We ran r2SCAN on the nickel beryllium silicide Ni3BeSi2 in P-3m1 and found that its formation energy is -0.46 eV/atom.
When B3 aluminium antimonide (1 1 0) is calculated with band alignment in G0W0 (on r2SCAN's bands), the ionisation energy by G0W0 is 5.70 eV and the electron affinity by G0W0 at the most stable face is 3.72 eV. When it is measured, the ionisation energy is 5.15 eV (single crystal, (110) face, photoelectric threshold) and the electron affinity is 3.65 eV (single crystal, (110) face, photoelectric threshold minus gap).
We ran r2SCAN on the calcium silver oxide CaAg6O8 in Fm-3m and found that its magnetic moment is 0.00 μB/atom.
When the La-Pd-Ga compound La2PdGa in Amm2 is calculated with r2SCAN, the density is 7.02 g/cm³, the energy above competing phases is 61 meV/atom, the cohesive energy is 4.41 eV/atom and the states at Fermi level is 1.20 per eV per atom.
We ran HSE06 on Ca2SnTe3 in I4/mmm and found that its calculated band gap is 1.01 eV.
When Hf3SiO8 in I-42m is calculated with r2SCAN, the density is 9.07 g/cm³, the energy above competing phases is 58 meV/atom and the cohesive energy is 7.44 eV/atom.
We ran HSE06 on Cs2Ba2SrO4 in R-3m and found that its calculated least direct gap is 2.86 eV and its calculated band gap with spin-orbit coupling is 2.60 eV.
We ran r2SCAN on the lanthanum gadolinium uranium oxide LaGdUO6 in P2_1/m and found that its bulk modulus is 164 GPa.
When Bi2MgO6 in Pnma is calculated with r2SCAN, the volume is 13.7 Å³/atom.
We ran r2SCAN+rVV10 on a (1 1 0)-oriented surface of Ba-Bi compound Ba2Bi in I4/mmm and found that its surface energy is 0.57 J/m2.
We ran r2SCAN+rVV10 on magnesium indium telluride (MgIn2Te4) in Pmn2_1 and found that its shear modulus is 14 GPa and its Young's modulus is 36 GPa.
When the barium gold tungsten oxide Ba4Au2WO6 in P-3m1 is calculated with r2SCAN, the formation energy is -2.32 eV/atom.